transition-state theory on r²SCAN+rVV10 predicts that the reaction [C4H9S]* + AlEt3 → Et* + [C4H9S]AlEt2 (AlEt3 = triethylaluminium) at a full inhibitor layer of butanethiol (bound by BuSH → C4H9S* + ½ H2; 5.7 per nm²), less one molecule per cell, on clean Ru(0001) surface (1.57 nm² cell, gas at 10 Pa) (remark: not checked against measurements; no saddle was found; the products lie above the transition state; with estimated vibrations) has a lg of the reactive collision probability at the surface at 250 °C of -11.9.
transition-state theory on r²SCAN+rVV10 predicts that the reaction O-H* + Ru(EtCp)2 → O-Ru(EtCp)* + EtCpH (Ru(EtCp)2 = bis(ethylcyclopentadienyl)ruthenium) at a full inhibitor layer of tris(dimethylamino)(methyl)silane (bound by SiMe(NMe2)3 + H* → SiC5H15N2* + C2H7N; 1.4 per nm²) on amorphous SiO2 with 4.1 OH per nm² (1.45 nm² cell, gas at 10 Pa) (remark: not checked against measurements; one patch of a glass that a learned potential made; the slab has a lower form; with estimated vibrations) has a lg(A/s⁻¹), desorption of the gaseous product, T = 250 °C of 20.5.